Within r²SCAN, a free-standing 0.59 nm diameter [100] nanowire of RhSi (P213) (10 atoms per repeat, as Rh5Si5) (remark: partly reconstructed from the ideal cut) is found to have an average relaxation-induced bond strain with respect to the ideal as-cut geometry of 4.2 % and a maximum transverse internuclear separation d_max in the wire of 4.3 angstrom.
Within r2SCAN+rVV10, the reaction P-O + H2O → P-OH + H-O of one molecule with one P-O bond in P-doped silica glass (PSG, atomic P/Si = 1/8, Si32P4O74 supercell) (at one 1.58 Å bond picked for a low transition state and for a low product, with the attacked P bonded to 4 O, and the leaving O to 1 P and 1 Si at an angle of 147° to the bond) (remark: not checked against measurements; the glass is a bond-switching model) is found to have a pre-reaction complex (PRC) formation energy from the free gas molecule and the empty glass host of -0.58 eV.
Within optB88-vdW//rev-vdW-DF2, Ta(CH3O)2* → Ta(CH3O)* + CH3O* on Al-terminated Al3Ta(110) (remark: this method puts whole depositions too far uphill) is found to have a reaction energy E_rxn, non-interacting separate adsorbates of 0.24 eV.
Within r2SCAN+rVV10, F(ads) on bare Rh(111), atomic adsorption (coverage 1.01 per nm²) (remark: this method missed its lab check) is found to have a ΔE_ads (negative means binding) of -3.74 eV and an adsorption energy E_ads, with ½ E(F2) as the adsorbate reference of -2.88 eV.
atomic H adsorbed on Mo(110) precovered with 4.6 H per nm² (1.75 nm² cell) was studied in r2SCAN+rVV10//rev-vdW-DF2 (remark: the same calculation in rev-vdW-DF2 missed its lab check on clean surfaces; the clean surface's cell may differ in width), where its change in adsorption energy relative to the clean surface (positive = weaker binding) equals -0.04 eV.
The reaction Zr-O + H2O → Zr-OH + H-O of one molecule with one Zr-O bond in ZrSiO4 with an amorphous structure (lowest found in a search over such bonds) was studied in PBE0-D3(BJ) on r2SCAN+rVV10 geometries (remark: barely checked against measurements; a learned potential made the glass; probably about 0.2 eV too low, to judge by coupled cluster on molecules; the search is unsure in glasses with a metal; the attacked bond doesn't fully break), where its reaction barrier measured from the free molecule and the empty glass equals -0.81 eV.
gaseous BMe2Br (name: bromodimethylborane) was studied in ωB97M-V//ωB97X-D3(BJ) (remark: not checked against measurements; the ion is at best metastable), where its adiabatic electron affinity (EA_a) equals -0.30 eV and its vertical detachment energy (VDE) of the anion equals 0.58 eV.
Within r2SCAN+rVV10, an adsorbed aluminum cluster of 5 atoms on graphene (lowest heaped or upright form) is found to have a shortest intracluster Al–Al distance of 2.40 angstrom, a nearest-neighbor distance to a surface C atom of 2.24 angstrom, a cluster net charge from Bader analysis of 0.75 e, a cluster net spin magnetic moment from Hirshfeld analysis of 0.1 μ_B and a cluster adhesion energy referenced to the unrelaxed gas-phase cluster in its supported shape (positive means bound) of 0.80 eV.
Within one-shot HSE06 on r2SCAN+rVV10 orbitals and geometries, a free-standing wurtzite (P6_3mc) ZnO(11-20) slab with 6 cation layers (bare) (remark: this method missed its lab check; the k-mesh can miss a band edge) is found to have an IE from the bulk valence band edge (two-face mean) of 7.37 eV.
Within HSE06 on r2SCAN geometries, a Zn atom (bonded to 4 O; 2.91 Å from the defect) at interstitial H (charge -1; as H on metal; nearest metals In at 1.8 Å, Zn at 2.2 Å, Zn at 2.9 Å, Zn at 2.9 Å and Ga at 3.1 Å) in non-crystalline In–Ga–Zn oxide with [In]:[Ga]:[Zn] = 1:3:2 (remark: such values missed their lab check; a learned potential made the glass; usually not the lowest form at this charge; includes a lasting rearrangement of the glass) is found to have a ⁶⁷Zn NQCC (C_Q) of 22.3 MHz.
Within r²SCAN, an O atom (bonded to 2 In, 1 Ga and 1 Zn; 3.30 Å from the defect) at interstitial H (charge -1; as a hydroxyl; nearest metals Ga at 2.3 Å, In at 2.4 Å, In at 2.6 Å, Zn at 2.7 Å and In at 2.9 Å) in amorphous In-Ga-Zn oxide (In:Ga:Zn = 2:1:2) (remark: such values missed their lab check; a learned potential made the glass; metals trap two of the electrons, and in HSE06 such forms are almost never as stable as charge +1) is found to have a ¹⁷O quadrupolar coupling constant C_Q of -2.04 MHz and an EFG asymmetry parameter η of 0.55.
SiC (silicon carbide) (P63mc, no. 186) (4H polytype, in tension along [2-1-13], other stresses relaxed) was studied in r²SCAN, where its lateral strain normal to both the tensile axis and [01-10] at 15% elongation equals -1.9 %, its lateral strain normal to both the tensile axis and [01-10] at 16.5% elongation equals -2.0 %, its lateral strain normal to both the tensile axis and [01-10] at 17.5% elongation equals -2.1 %, its lateral strain normal to both the tensile axis and [01-10] at 18.8% elongation equals -2.1 % and its lateral strain normal to both the tensile axis and [01-10] at 20% elongation equals -2.0 %.